Computed values

[PET-OMat-S (machine-learned potential)] LaPtSiSn2 in I4mm: bulk modulus B0 = 85 GPa
[r²SCAN] MoTa in Amm2: electron-phonon coupling constant λ = 0.398, conduction-electron mean free path at room temperature = 9.173 nm
[GW (G0W0@r2SCAN)] BeCd2Te6Zn3 in P3m1: calculated smallest valence-to-conduction band gap at the same k-point = 2.006 eV
[PBEsol+U] Ca4O8SiTi in Cmmm (remark: doubtful): electron effective mass m* = 1.15 m_e
[HSE] TiTaRe2 in Pmmm: vt (polycrystal) = 2.724 km/s, Debye temperature from elastic wave velocities = 364.1 K
[PET-OMAD-S (machine-learned potential)] AlBGa4Ir4 in C2/m: ΔHf = -0.40 eV atom⁻¹
[r²SCAN] RuCuAl4 in R-3m (remark: doubtful: the smearing may have much effect on the result): bulk resistivity at room temperature = 18.7 μΩ-cm
[SevenNet-l3i5 (machine-learned potential)] C3V2Zr4 in P31m: V/N = 15.3 Å³ per atom
[r²SCAN] B2NP in I-42d: mh* (harmonic average over directions) = 0.816 m_e
[r2SCAN+SOC] WV5N3 in P3m1: near-Fermi-level density of states (DOS, window half-width ≈ 0.2 eV) = 0.641 states/eV per atom
[DD-r2SCANH] BaPdO3 in P63mc: calculated smallest valence-to-conduction band gap at the same k-point = 3.916 eV
[r²SCAN] Ag2As in P4/nmm: V/N = 18.7 Å³ per atom
[GGA-PBEsol] ordered NaIn0.5Al0.5S2 in I-4: Debye temperature from elastic wave velocities = 230.2 K
[GGA-PBEsol] ordered Hf0.5Zr0.5ScGa2Sb2 in I4mm: vt (polycrystal) = 2.038 km/s, Debye temperature from elastic wave velocities = 246.3 K
[GAM] LuSbTeY in C2/m: ΔHf = -0.60 eV atom⁻¹
[HSE] Bi2O6SrTi in R3, at p = 4 GPa: calculated energy band gap = 3.91 eV